Computed values

rock salt Al0.75Sc0.25N with Mg on 6.25% of the cation sites and compensating vacancies on 2.08% of the N sites (stress-free, one quasi-random Al33Sc12Mg3N47 cell) was studied in r2SCAN+rVV10, where its mean Bader charge of Al equals 2.52 e, its mean Bader charge of Sc equals 1.89 e, its mean Bader charge of Mg equals 1.70 e and its mean Bader charge of N equals -2.36 e.

Pca2₁ HfO₂ with 6.25% Al on cation sites, compensated by vacancies on 1.56% of O sites (in-plane lattice fixed to the polar phase's (001) plane at -2% biaxial strain, most stable orientation of this phase, one Hf₃₀Al₂O₆₃ special quasirandom structure) was studied in r2SCAN+rVV10, where its mean Bader charge of Al equals 2.59 e, its mean Bader charge of Hf equals 2.73 e and its mean Bader charge of O equals -1.38 e.

Within r2SCAN+rVV10, Nd-substituted AlN in the layered hexagonal phase, kept flat, with Nd at 16.7% cation-site occupancy (stress-free, Al₄₀Nd₈N₄₈ SQS supercell, one configuration) is found to have a mean Bader charge of Al of 2.50 e, a mean Bader charge of Nd of 1.86 e and a mean Bader charge of N of -2.39 e.

Within r2SCAN+rVV10, wurtzite AlN doped with 16.7% Y on the cation sites ((0001)-oriented film at -2% biaxial strain, single Al₄₀Y₈N₄₈ special quasirandom structure) is found to have a mean Bader charge of Al of 2.49 e, a mean Bader charge of Y of 1.96 e and a mean Bader charge of N of -2.40 e.

B1-phase AlN with Cr occupying 4.17% of cation sites (stress-free, Al₄₆Cr₂N₄₈ SQS supercell, one configuration) was studied in r2SCAN+rVV10, where its mean Bader charge of Al equals 2.54 e, its mean Bader charge of Cr equals 1.62 e and its mean Bader charge of N equals -2.51 e.

t-Hf₀.₅Zr₀.₅O₂ (space group P42/nmc) co-doped with 6.25% Al and 3.12% Ge on cation sites plus 1.56% compensating V_O per O site (stress-free, Zr₁₅Hf₁₄Al₂GeO₆₃ SQS supercell, one configuration) was studied in r2SCAN+rVV10 (remark: the tetragonal cell is distorted, and is tetragonal only on average), where its mean Bader charge of Al equals 2.58 e, its mean Bader charge of Hf equals 2.73 e, its mean Bader charge of Zr equals 2.69 e, its mean Bader charge of Ge equals 2.53 e and its mean Bader charge of O equals -1.37 e.

Within r2SCAN+rVV10, tetragonal (P42/nmc) HfO2 with Al on 18.8% of the cation sites and compensating vacancies on 4.69% of the O sites (stress-free, one quasi-random Hf26Al6O61 cell) (remark: the tetragonal cell is distorted, and is tetragonal only on average) is found to have a mean Bader charge of Al of 2.59 e, a mean Bader charge of Hf of 2.72 e and a mean Bader charge of O of -1.42 e.

ZB Al₀.₇₅Sc₀.₂₅N:Be (Be on 18.8% of cation sites, compensating V_N on 6.25% of N sites) (stress-free, Al₂₇Sc₁₂Be₉N₄₅ SQS supercell, one configuration) was studied in r2SCAN+rVV10, where its mean Bader charge of Al equals 2.48 e, its mean Bader charge of Sc equals 1.84 e, its mean Bader charge of Be equals 1.71 e and its mean Bader charge of N equals -2.32 e.

Within r2SCAN+rVV10, Y-doped wurtzite AlN with Y on 8.33% of cation sites, filling adjacent (0001) planes one after another (Al₄₄Y₄N₄₈ cell at its equilibrium lattice parameters) is found to have a mean Bader charge of Al of 2.50 e, a mean Bader charge of Y of 1.92 e and a mean Bader charge of N of -2.45 e.

B3-type AlN with Dy at 8.33% cation-site occupancy (stress-free, Al₄₄Dy₄N₄₈ SQS supercell, one configuration) was studied in r2SCAN+rVV10, where its mean Bader charge of Al equals 2.49 e, its mean Bader charge of Dy equals 1.85 e and its mean Bader charge of N equals -2.43 e.

wurtzite Al0.75Sc0.25N with Si on 6.25% of the cation sites and compensating vacancies on 2.08% of the cation sites ((0001) film at -1% biaxial strain, one quasi-random Al32Sc12Si3N48 cell) was studied in r2SCAN+rVV10, where its mean Bader charge of Al equals 2.50 e, its mean Bader charge of Sc equals 1.88 e, its mean Bader charge of Si equals 3.14 e and its mean Bader charge of N equals -2.33 e.

Within r2SCAN+rVV10, Y-substituted Al₀.₇₅Sc₀.₂₅N in the layered hexagonal phase, kept flat, with Y at 8.33% cation-site occupancy (in-plane cell vectors of the wurtzite phase's (0001) plane scaled by +2% biaxial strain, one special quasi-random Al₃₂Sc₁₂Y₄N₄₈ cell) is found to have a mean Bader charge of Al of 2.51 e, a mean Bader charge of Y of 1.93 e, a mean Bader charge of Sc of 1.87 e and a mean Bader charge of N of -2.30 e.

Within r2SCAN+rVV10, Al-doped antipolar orthorhombic Pbca HfO₂ with 12.5% Al on the cation sites and 3.12% charge-compensating O vacancies on the O sites (stress-free, Hf₂₈Al₄O₆₂ SQS supercell, one configuration) is found to have a mean Bader charge of Al of 2.59 e, a mean Bader charge of Hf of 2.72 e and a mean Bader charge of O of -1.40 e.

Within r2SCAN+rVV10, layered hexagonal (held flat) AlN with Lu on 33.3% of the cation sites (clamped to the wurtzite phase's (0001) plane at +3% biaxial strain, one quasi-random Al32Lu16N48 cell) is found to have a mean Bader charge of Al of 2.50 e, a mean Bader charge of Lu of 1.91 e and a mean Bader charge of N of -2.31 e.

Within r2SCAN+rVV10, rocksalt-structured Al₀.₆₇Sc₀.₃₃N with substitutional Hf (12.5% of cation sites) and charge-compensating cation vacancies (4.17% of cation sites) (stress-free, Al₂₄Sc₁₆Hf₆N₄₈ SQS supercell, one configuration) is found to have a mean Bader charge of Al of 2.52 e, a mean Bader charge of Sc of 1.89 e, a mean Bader charge of Hf of 2.38 e and a mean Bader charge of N of -2.19 e.

Within r2SCAN+rVV10, Ca/Ge co-doped rocksalt AlN with 12.5% Ca and 12.5% Ge on the cation sites (stress-free, Al₃₆Ca₆Ge₆N₄₈ SQS supercell, one configuration) is found to have a mean Bader charge of Al of 2.52 e, a mean Bader charge of Ge of 2.09 e, a mean Bader charge of Ca of 1.39 e and a mean Bader charge of N of -2.33 e.